DFT results

When Ir2 Pt1 Ti3 [P4/mmm] (-1.2% (001) biaxial strain) is calculated with DFT-HSE06, the DOS within ~0.2 eV of EF is 0.606 states/eV per atom, the energy relative to the unstrained structure is 5.217 meV atom⁻¹ and the average in-plane stress (tensile positive) is -5.000 GPa.
When B2 Ti2 W1 [P4/mbm] is calculated with DFT-PBEsol, the DOS within ~0.2 eV of EF is 0.453 states/eV per atom, the Hill shear modulus is 177.0 GPa, the aggregate Young's modulus Y (VRH) is 427.8 GPa, the elastic stiffness constant C11 is 504.1 GPa, the elastic stiffness constant C12 is 130.3 GPa and the elastic stiffness constant C13 is 131.3 GPa.
When ordered ZnS0.25Se0.25Te0.5 [P3m1] is calculated with rMGGAC, the computed lowest direct bandgap is 1.624 eV.
When ordered BeSnP1.5As0.5 [C2] (+1.2% (001) biaxial strain) is calculated with DFT-r2SCAN, the a is 12.39 Å, the length of lattice vector b is 5.524 Å, the c lattice constant is 5.428 Å, the volumetric mass density is 4.229 g/cm3, the mean nearest-neighbour (NN) spacing is 2.298 Å and the shortest As–neighbor distance in the first coordination shell is 2.286 Å.
When In2 Se1 Sn1 [I-42d] is calculated with DFT-r2SCAN, the compression modulus is 40 GPa.
We ran PET-MAD-S 1.6+D3(BJ) (machine-learned potential) on Br6 Ca1 Li2 Mg1 [R3] and found that its volume is 25.3 Å³/atom.
When Cs2 F6 Pb1 [P-3m1] (pressurized to 4.5 GPa) is calculated with vdW-DF3-opt2, the volume is 17.3 Å³/atom.
When Cu1 In1 Sn1 [P63mc] is calculated with PET-OMat-S (machine-learned potential), the Hill shear modulus is 14.46 GPa, the aggregate Young's modulus Y (VRH) is 39.70 GPa, the elastic stiffness constant C11 is 69.79 GPa, the elastic stiffness constant C12 is 49.28 GPa, the elastic stiffness constant C13 is 41.80 GPa and the elastic stiffness constant C33 is 65.41 GPa.